First-principles data

* amorphous InGaZnO4, O atom (bonded to 1 In, 1 Ga and 1 Zn at 1.85 to 2.13 Å), defect-free, quenched sample 1: LAK on r2SCAN geometries (remark: such values missed their lab check; a learned potential made the glass) quadrupole coupling C_Q of ¹⁷O 5.18 MHz